formula	system	method	remark	work function φ [eV]
Fe2STe	sheet, +4.8% uniaxial strain in its plane, at right angles to a shortest lattice vector, other dimensions held	MS2	doubtful	4.4